Calculated properties

crystal; space group; method; electron effective mass m* [m0]
Sr2AuO2I; R-3m; vdW-DF2; 0.73
NaLiIn₂Se₄; I4̄, no. 82; r²SCAN; 0.25
Cd₃Be₃S₂Se₄; P3m1, no. 156; r²SCAN; 0.21
Fr2RbBiH2F4; I4/mmm; N12; 0.87